First-principles data

PET-MAD-S 1.6 (machine-learned potential) predicts that the (010) face of PdPtSi₂ (No. 11) (film thickness 3.6 Å) has a surface energy per unit area of 1.26 J/m². GGA-PBE predicts that the (110) face of InLiO (No. 123) (film thickness 6.4 Å) has a surface energy per unit area of 0.41 J/m². GGA-PBEsol gives the (112̄0) face of K₄P₂Zn (No. 166) (film thickness 5.6 Å) a surface energy per unit area of 0.26 J/m². GGA-PBEsol predicts that the (110) face of Ru₂SiZn (No. 123) (film thickness 6.2 Å) has a surface energy per unit area of 2.18 J/m². rev-vdW-DF2 predicts that the (010) face of TaW₃ (No. 65) (film thickness 9.0 Å) (remark: doubtful: it includes the strain energy of another functional's geometry) has a surface energy per unit area of 3.39 J/m². DFT-LDA predicts that the (112̄0) face of MgO₂Zn (No. 156) (film thickness 6.6 Å) (remark: doubtful: it includes the strain energy of another functional's geometry) has a surface energy per unit area of 1.48 J/m². GGA-PBEsol predicts that the (110) face of CoSiV (No. 216) (film thickness 7.7 Å) (remark: doubtful: it includes the strain energy of another functional's geometry) has a surface energy per unit area of 2.94 J/m². GGA-PBEsol predicts that the (112̄0) face of diniobium carbide (No. 164) (film thickness 7.8 Å) (remark: doubtful: it includes the strain energy of another functional's geometry) has a surface energy per unit area of 3.29 J/m². r2SCAN+D3(BJ) predicts that the (001) face of germanium dioxide (No. 12) (film thickness 6.4 Å) (remark: doubtful: it includes the strain energy of another functional's geometry) has a surface energy per unit area of 0.69 J/m². SCAN predicts that the (100) face of AlAs₃GaIn (No. 44) (film thickness 8.2 Å) (remark: doubtful: it includes the strain energy of another functional's geometry) has a surface energy per unit area of 0.70 J/m². PET-MAD-S 1.6+D3(BJ) (machine-learned potential) gives the (001) surface of Na4ZnCdS4 (I222) (16.3 Å film) a surface energy per unit area of 0.47 J/m². DFT-LDA predicts that the (110) face of MgSr (No. 221) (film thickness 17.8 Å) (remark: doubtful: it includes the strain energy of another functional's geometry) has a surface energy per unit area of 0.56 J/m². GGA-PBEsol gives the (100) surface of BaSrHf2O6 (I-42m) (11.6 Å film) a surface energy per unit area of 1.32 J/m². DFT-LDA gives the (110) face of B2 cerium monotelluride (film thickness 10.6 Å) a surface energy per unit area of 0.77 J/m². DFT-LDA predicts that the (112̄0) face of AgBrClNa (No. 160) (film thickness 8.3 Å) (remark: doubtful: it includes the strain energy of another functional's geometry) has a surface energy per unit area of 0.32 J/m². PET-OMAD-S (machine-learned potential) predicts that the (010) surface of BaSnS2 (P21/c) (11.9 Å film) has a surface energy per unit area of 0.21 J/m².